Calculated properties

crystal; symmetry; functional; remark; E_mix (ref. NaHf2N3 and NaZr2N3, both P-3m1) [meV atom⁻¹]
Na2Hf3ZrN6; Cm; SOGGA; doubtful: it includes the strain energy of another functional's geometry; 0.983